{"formula": "Pca2₁ ZrO2 with 18.8% Sb on cation sites, compensated by vacancies on 4.69% of O sites", "case": "stress-free, one Zr26Sb6O61 SQS, monodomain, 1 = long axis, 3 = polarization direction with fluorite as the nonpolar reference", "xc": "PBEsol", "remark": "not checked against measurements; uncertain, as one strain is very soft", "piezo coefficient d33 [pm/V]": -1.2, "piezo coefficient d31 [pm/V]": -4.3, "piezo coefficient d32 [pm/V]": -3.0, "piezo coefficient d15 [pm/V]": -7.4, "piezo coefficient d24 [pm/V]": 7.0}
{"formula": "Pca2₁ Hf0.5Zr0.5O2 with 9.38% Be on cation sites, compensated by vacancies on 4.69% of O sites", "case": "stress-free, one Zr15Hf14Be3O61 SQS, monodomain, 1 = long axis, 3 = polarization direction with fluorite as the nonpolar reference", "xc": "PBEsol", "remark": "not checked against measurements", "piezo coefficient d33 [pm/V]": -0.8, "piezo coefficient d31 [pm/V]": -1.8, "piezo coefficient d32 [pm/V]": -1.7, "piezo coefficient d15 [pm/V]": -0.6, "piezo coefficient d24 [pm/V]": 6.9, "d33,f (clamped film, along c) [pm/V]": -1.98}
{"formula": "wurtzite Zn0.67Mg0.33O with La on 8.33% of the cation sites and compensating vacancies on 4.17% of the cation sites", "case": "stress-free, one quasi-random Zn26Mg16La4O48 cell, single domain", "xc": "r2SCAN+rVV10", "remark": "this method missed its lab check", "piezo coefficient d33 [pm/V]": 19.6, "piezo coefficient d31 [pm/V]": -9.4, "piezo coefficient d15 [pm/V]": -24.7, "d33,f (clamped film, along c) [pm/V]": 8.98}
{"formula": "Pca2₁ Hf0.5Zr0.5O2 with 6.25% Ca on cation sites, compensated by vacancies on 3.12% of O sites", "case": "stress-free, one Hf15Zr15Ca2O62 SQS, monodomain, 1 = long axis, 3 = polarization direction with fluorite as the nonpolar reference", "xc": "LDA", "remark": "not checked against measurements", "piezo coefficient d33 [pm/V]": -2.7, "piezo coefficient d31 [pm/V]": 1.3, "piezo coefficient d32 [pm/V]": -3.5, "piezo coefficient d15 [pm/V]": -0.5, "piezo coefficient d24 [pm/V]": 8.3, "d33,f (clamped film, along c) [pm/V]": -3.43}